Computed values

## Cr diffusion in bulk fcc Au
DFT-PBEsol results
remark: the same calculation in r2SCAN missed its lab check
excess energy of Cr on a substitutional site over the most favorable Cr configuration there: 0.00 eV
relative stability of the Cr_Au–V_Au pair (energy above the most stable Cr state there): 0.59 eV